First-principles data

crystal; system; method; remark; result
MoOCl4* → MoOCl3* + Cl* on Mo(321) precovered with 5.4 Al/nm²; lateral cell area: 1.11 nm²; harmonic transition-state theory on r²SCAN+rVV10//rev-vdW-DF2; "the same calculation in rev-vdW-DF2 missed its lab check on clean surfaces' barriers; an adsorbed state may be short-lived; it may split as it lands; may be too fast, as any rise to the separated fragments isn't counted"; "log10 of the forward rate constant in s⁻¹ (200 °C) 12.4; log10 of the forward rate constant in s⁻¹ (300 °C) 12.4; log10 of the forward rate constant in s⁻¹ (400 °C) 12.4"
surface reaction CH3CH(CH3)NCHCHNC(CH3)CH3_ads → CH3CH(CH3)NCHCHNC(CH2)CH3_ads + H_ads on NiSi(010) terminated by both Ni and Si atoms (axis convention b < a < c); -; harmonic transition-state theory on r²SCAN+rVV10//rev-vdW-DF2; the same calculation in rev-vdW-DF2 missed its lab check on barriers; "log10 of the forward rate constant in s⁻¹ (200 °C) 4.6; log10 of the forward rate constant in s⁻¹ (300 °C) 6.1; log10 of the forward rate constant in s⁻¹ (400 °C) 7.1; log10 of the backward rate constant in s⁻¹ (300 °C, per site at unit coverages) 2.2"
reaction Hf(N(CH3)2)3(NH)* → Hf(N(CH3)2)3N* + H* on Hf/N-terminated HfN(100); -; harmonic transition-state theory on r²SCAN+rVV10//rev-vdW-DF2; the same calculation in rev-vdW-DF2 missed its lab check on barriers; "log10 of the forward rate constant in s⁻¹ (200 °C) -3.7; log10 of the forward rate constant in s⁻¹ (300 °C) -0.9; log10 of the forward rate constant in s⁻¹ (400 °C) 1.1; log10 of the backward rate constant in s⁻¹ (300 °C, per site at unit coverages) -1.4"
reaction of surface-bound Mo(NH2)I2 with one hydrogen adatom that leaves Mo(NH2)I and HI adsorbed on the Mo/N-terminated (001) face of beta-phase Mo2N; -; harmonic transition-state theory on r²SCAN+rVV10//rev-vdW-DF2; "the same calculation in rev-vdW-DF2 missed its lab check on barriers; the program warned about an electronic state; no saddle, and the path may rise further"; "log10 of the forward rate constant in s⁻¹ (200 °C, per site at unit coverages) -8.7; log10 of the forward rate constant in s⁻¹ (300 °C, per site at unit coverages) -4.7; log10 of the forward rate constant in s⁻¹ (400 °C, per site at unit coverages) -1.8; log10 of the backward rate constant in s⁻¹ (300 °C, per site at unit coverages) 13.1"